DFT results

Crystal; Space group; Case; Functional; Result
Sr6PdNi; P-31c; neutral V_Sr, 32-atom cell; optB88-vdW; theoretical electronic gap between occupied and empty levels 0.000 eV
zinc-blende ZnSe; F-43m; C substituting for Se, 25% C; DFT-r2SCAN; "lattice parameter along the a axis 5.388 angstrom; average distance from the impurity site to the 4 nearest atoms 1.998 angstrom; lattice volume change on a per-atom basis -13.99 %"